First-principles data

formula & symmetry & case & method & result \\
\hline
BaTaO₃ & R3̄m, No. 166 & La_Ta center, 25% La doping, -2% biaxial strain in the (111) plane & GGA-PBEsol & lattice parameter along the a axis 5.650 Å; unit-cell parameter c 7.691 Å; mean dopant-site bond length (CN = 6) 2.264 Å; relative change in volume per atom 6.924 % \\
GaAl4P5 & Cm & - & r²SCAN & lattice parameter along the a axis 6.703 Å; unit-cell parameter b 19.36 Å; unit-cell parameter c 3.871 Å \\